DFT results

## GaAlN2 (100) in Pca2_1, 13.6 Å thick film
DFT-LDA results
conduction band minimum below the vacuum level: 3.71 eV

## Ba3Fe2SnO9 in P4/mmm, Zn substituting for Fe, on 1 of 4 sublattice sites
DFT-LDA results
remark: doubtful
spin polarization near the Fermi level: 6.82 %

## rock-salt zirconium mononitride, Ce substituting for Zr, on 1 of 16 sublattice sites
r²SCAN+SOC results
remark: doubtful: it includes the strain energy of another functional's geometry
ΔE_sub: 0.82 eV

## Rb3As2 (110) in C2/c, 12.6 Å thick film
hybrid DFT (HSE06) results
remark: doubtful: it includes the strain energy of another functional's geometry
specific surface energy: 0.17 J/m2

## Sn3S5Se, P substituting for S (site 2 of 2) in a sheet, on 1 of 20 sublattice sites
hybrid DFT (HSE06) results
remark: doubtful: differences from other cells or methods may come from unequal k-meshes, smearings or other settings
computed maximum gap around the Fermi energy: 1.304 eV
computed energy gap between occupied and unoccupied states: 0.464 eV

## HfCuSi2, (100) slab, approximately 7 Å thick, with Ni on the outermost Cu sites
DFT (r2SCAN) results
computed VBM–CBM gap: 0.00 eV

## Nb2CN (11-20) in P-6m2, 4.5 Å thick film
DFT (r2SCAN) results
specific surface energy: 3.00 J/m2

## WFe3 (111) in Pm-3m, 6.2 Å thick film
DFT (PBEsol) results
mean nearest-neighbour distance: 2.497 angstrom
z_max − z_min of the slab's atomic positions: 4.093 angstrom
separation of the closest pair of atoms: 2.473 angstrom

## barium nickel fluoride (010) in Cmc2_1, 14.4 Å thick film
DFT (r2SCAN) results
VBM depth below vacuum: 6.53 eV

## HfGe2Si3N8 in R-3m, neutral N interstitial, supercell size: 28 atoms, reference: pure elements
DFT (PBEsol) results
remark: doubtful: two programs disagree under PBEsol
formation enthalpy: 2.87 eV

## BaAgSi (001) in P2_13, 10.2 Å thick film
PET-MAD-S 1.6 (machine-learned potential) results
specific surface energy: 0.85 J/m2

## MgSc5Ni4 (101) in P4/mmm, 12.4 Å thick film
DFT-LDA results
near-Fermi-level density of states (DOS, window half-width ≈ 0.2 eV): 0.847 states/eV per atom

## Nb8Au (100) in I4/mmm, 4.8 Å thick film
hybrid DFT (HSE06) results
remark: doubtful: it includes the strain energy of another functional's geometry
specific surface energy: 2.81 J/m2

## In3Al2Sb5 in Imm2
hybrid DFT (HSE06) results
volume: 32.6 Å^3/atom

## ScPt12Sn3 in P4/mmm
HISS results
near-Fermi-level density of states (DOS, window half-width ≈ 0.4 eV): 0.330 states/eV per atom

## IrCu3 (11-20) in R-3m, 5.2 Å thick film
MACE-MPA-0 (machine-learned potential) results
specific surface energy: 1.82 J/m2

## Zr4CoCu3 in Pmm2, neutral Zr vacancy (next to 7 Cu), supercell size: 32 atoms, reference: pure elements
hybrid DFT (HSE06) results
remark: doubtful: it includes the strain energy of another functional's geometry
formation enthalpy: 2.48 eV

## ZrBrCl in R3m, ultrathin sheet, 1-layer slab
DFT-LDA results
computed lowest direct bandgap: 1.533 eV

## K4BeAs2 in R-3m, Se substituting for As, 1 in 8
r²SCAN+SOC results
computed maximum gap around the Fermi energy: 1.048 eV
computed energy gap between occupied and unoccupied states: 0.000 eV

## MgY3Ir2 (101) in P4/mmm, 9.9 Å thick film
DFT (PBEsol) results
near-Fermi-level density of states (DOS, window half-width ≈ 0.2 eV): 0.797 states/eV per atom

## SrRhGeSi2 in I4mm, As substituting for Si, 1 in 10
DFT (r2SCAN) results
unit-cell parameter a: 4.312 angstrom
unit-cell parameter c: 10.17 angstrom
⟨d⟩ from the doped site to its 4 NNs: 2.585 angstrom
relative change in mean atomic volume: 0.854 %

## Sn5Ge3P8 in Cm
DFT-LDA results
computed VBM–CBM gap: 0.00 eV

## CrCo2Zn2 in I4/mmm, neutral Zn vacancy, supercell size: 25 atoms
TM results
near-Fermi-level density of states (DOS, window half-width ≈ 0.4 eV): 0.825 states/eV per atom

## FeAl2 in Fd-3m, Sn substituting for Al (14-fold site), on 1 of 16 sublattice sites
DFT (PBEsol) results
unit-cell parameter a: 10.89 angstrom
⟨d⟩ from the doped site to its 14 NNs: 2.861 angstrom
relative change in mean atomic volume: 2.232 %